Simulation summary

Calculations on the neutral Zn_Cd defect in trigonal Zn2CdTe3 (space group P3m1) (24-atom simulation cell, with respect to the elemental phases) with DFT (r2SCAN) yield a formation energy of -0.1 eV.

With DFT (r2SCAN), we obtain for I substituting for Se in Cu2ZnSnSe4 (space group I-42m) (1 in 20) (remark: doubtful: it includes the strain energy of another functional's geometry) a substitution energy of 0.7 eV.